formula, space group, case, method, remark, result
tetragonal V₂Te, P4/nmm, "I atom occupying a Te lattice site, 1/8 substitution", r²SCAN+D3(BJ), -, cell parameter a 3.223 Å; cell length c 10.36 Å; average of the 9 shortest interatomic distances from the doping site 2.984 Å; lattice volume change on a per-atom basis 0.595 %
rutile germanium dioxide, -, "B atom occupying a Ge lattice site, with 12.5% boron", DFT-r2SCAN, -, cell parameter a 4.452 Å; cell length c 2.823 Å; average of the 6 shortest interatomic distances from the doping site 1.983 Å; lattice volume change on a per-atom basis 0.239 %
InAs (indium arsenide), -, "Re atom occupying an In lattice site, with 3.7% rhenium", DFT-r2SCAN, -, cell parameter a 6.095 Å; average of the 4 shortest interatomic distances from the doping site 2.417 Å; lattice volume change on a per-atom basis -0.650 %
cubic CoCuAl, F4̄3m, "Pt atom occupying a Cu lattice site, 1/8 substitution", DFT-PBEsol, doubtful, cell parameter a 5.511 Å; average of the 8 shortest interatomic distances from the doping site 2.474 Å; lattice volume change on a per-atom basis 2.604 %
cubic Hf₃Zn₃N, Fd3̄m, "Sr atom occupying a Hf lattice site, 1/12 substitution", DFT-r2SCAN, -, cell parameter a 12.06 Å; average of the 2 shortest interatomic distances from the doping site 2.475 Å; lattice volume change on a per-atom basis 3.026 %
X1-LSO, -, "Se atom occupying a Si lattice site, 1/4 substitution", DFT-HSE06, -, cell parameter a 9.494 Å; lattice constant b 6.484 Å; cell length c 6.762 Å; average of the 4 shortest interatomic distances from the doping site 1.881 Å; lattice volume change on a per-atom basis 3.957 %
orthorhombic TaMo₃Se₈, Pmm2, "S atom occupying a Se lattice site (site 3 of 4), 1/16 substitution", r²SCAN+D3(BJ), -, cell parameter a 3.333 Å; lattice constant b 12.89 Å; cell length c 5.776 Å; average of the 3 shortest interatomic distances from the doping site 2.414 Å; lattice volume change on a per-atom basis -0.641 %
orthorhombic V₃Ni₅, Pbam, -, DFT-r2SCAN, -, cell parameter a 5.111 Å; lattice constant b 10.21 Å; cell length c 3.453 Å
rhombohedral Ti₄Pt₃NiGe₄, R3m, -, DFT-r2SCAN, -, cell parameter a 4.152 Å; cell length c 40.72 Å
Zr6RuTe2, P31m, "Br substituting for Te, 1 in 6", DFT-r2SCAN, -, cell parameter a 7.860 Å; cell length c 3.616 Å; average of the 9 shortest interatomic distances from the doping site 2.998 Å; lattice volume change on a per-atom basis -0.840 %
tetragonal Zr₂Ge, P4/nmm, -, DFT-r2SCAN, -, cell parameter a 3.954 Å; cell length c 7.739 Å; density ρ 7.003 g/cm³; mean distance to the closest neighbouring atom 2.804 Å; shortest nearest-neighbor distance 2.796 Å
rhombohedral In₅Ga₂P₇, R3m, "Si atom occupying a Ga lattice site (site 1 of 2), 1/6 substitution", DFT-r2SCAN, -, cell parameter a 4.101 Å; cell length c 69.75 Å; average of the 4 shortest interatomic distances from the doping site 2.333 Å; lattice volume change on a per-atom basis 0.024 %
fluorite calcium fluoride, -, "Bi atom occupying a Ca lattice site, 1/16 substitution", DFT-r2SCAN, -, cell parameter a 5.477 Å; average of the 8 shortest interatomic distances from the doping site 2.511 Å; lattice volume change on a per-atom basis 2.127 %
B2 PdAl, Pm-3m, "Ni substituting for Pd, 1 in 16", DFT-r2SCAN, -, cell parameter a 3.041 Å; average of the 8 shortest interatomic distances from the doping site 2.568 Å; lattice volume change on a per-atom basis -1.001 %
orthorhombic GeSi₃, Cmme, -, DFT-r2SCAN, -, cell parameter a 3.878 Å; lattice constant b 9.452 Å; cell length c 9.556 Å; density ρ 2.975 g/cm³; mean distance to the closest neighbouring atom 2.366 Å; average distance from Ge to its 4 nearest neighbors 2.422 Å
tetragonal NaSe₂ (sodium tetraselenide), I4̄2d, "Mg atom occupying a Na lattice site (site 1 of 2), 1/16 substitution", DFT-r2SCAN, -, cell parameter a 10.25 Å; cell length c 12.06 Å; lattice volume change on a per-atom basis -0.904 %
antiperovskite Ba3SnO, Pm-3m, "H substituting for O, 1 in 8", DFT-r2SCAN, -, cell parameter a 5.481 Å; average of the 6 shortest interatomic distances from the doping site 2.870 Å; lattice volume change on a per-atom basis 0.809 %
orthorhombic Rb₄Al₅In, Imm2, -, DFT-HSE06, -, cell parameter a 6.408 Å; lattice constant b 15.98 Å; cell length c 6.535 Å; density ρ 2.937 g/cm³; mean distance to the closest neighbouring atom 3.056 Å; average distance from Al to its 4 nearest neighbors 2.741 Å
Ti3Mo13, Amm2, "Nb substituting for Mo (site 6 of 7), 1 in 26", DFT-r2SCAN, -, cell parameter a 6.305 Å; lattice constant b 8.911 Å; cell length c 8.928 Å; average of the 8 shortest interatomic distances from the doping site 2.749 Å; lattice volume change on a per-atom basis 0.450 %
PtAgCu6, P4/mmm, -, DFT-r2SCAN, -, cell parameter a 3.711 Å; cell length c 7.382 Å
LiNbO3-type lithium tantalate, -, "Ga atom occupying a Li lattice site, 1/8 substitution", DFT-r2SCAN, -, cell parameter a 5.151 Å; cell length c 13.88 Å; average of the 6 shortest interatomic distances from the doping site 2.030 Å; lattice volume change on a per-atom basis 1.178 %
tetragonal TiTaSn₄, I4/mcm, "Mo atom occupying a Ti lattice site, 1/4 substitution", DFT-r2SCAN, -, cell parameter a 6.898 Å; cell length c 11.28 Å; average of the 10 shortest interatomic distances from the doping site 2.940 Å; lattice volume change on a per-atom basis -0.864 %
monoclinic NbMo₅, C2/m, "Ta atom occupying a Nb lattice site, 1/6 substitution", DFT-r2SCAN, -, cell parameter a 9.506 Å; lattice constant b 4.496 Å; cell length c 5.484 Å; average of the 8 shortest interatomic distances from the doping site 2.759 Å; lattice volume change on a per-atom basis 0.007 %
Pt7Cu, Fm-3m, "Zr substituting for Pt (next to 12 Pt), 1 in 28", DFT-r2SCAN, -, cell parameter a 7.838 Å; average of the 12 shortest interatomic distances from the doping site 2.769 Å; lattice volume change on a per-atom basis 1.001 %
monoclinic Sn₂PtS₆, C2/m, -, HSE06+D3, -, cell parameter a 13.36 Å; lattice constant b 3.608 Å; cell length c 8.494 Å; density ρ 5.252 g/cm³; mean distance to the closest neighbouring atom 2.449 Å; conventional-cell β 105.2 °
tetragonal AgSn₄Sb₅, I4/mmm, -, DFT-r2SCAN, -, cell parameter a 4.295 Å; cell length c 30.19 Å; density ρ 7.105 g/cm³; mean distance to the closest neighbouring atom 2.982 Å; shortest nearest-neighbor distance 2.874 Å
Ge5Si4C, Cm, -, DFT-r2SCAN, -, cell parameter a 6.572 Å; lattice constant b 3.794 Å; cell length c 15.74 Å
tetragonal Ir₂Rh, I4₁/amd, -, DFT-r2SCAN, -, cell parameter a 3.829 Å; cell length c 22.96 Å; density ρ 19.23 g/cm³; mean distance to the closest neighbouring atom 2.691 Å; shortest nearest-neighbor distance 2.688 Å
beta-HfMo2O8, C2/c, "Zr substituting for Hf, 1 in 4", DFT-r2SCAN, -, cell parameter a 11.46 Å; lattice constant b 7.891 Å; cell length c 7.453 Å; average of the 8 shortest interatomic distances from the doping site 2.200 Å; lattice volume change on a per-atom basis 0.308 %
monoclinic In₃GaSeS₃, Pm, -, DFT-HSE06, -, cell parameter a 5.108 Å; lattice constant b 3.916 Å; cell length c 10.36 Å
monoclinic BaLaF₅, C2/c, -, DFT-HSE06, -, cell parameter a 4.537 Å; lattice constant b 16.81 Å; cell length c 6.154 Å
tetragonal NbMo₅Ir₂, P4̄m2, "Fe atom occupying a Mo lattice site (site 1 of 2), 1/20 substitution", DFT-r2SCAN, -, cell parameter a 4.984 Å; cell length c 4.998 Å; average of the 14 shortest interatomic distances from the doping site 2.875 Å; lattice volume change on a per-atom basis -0.523 %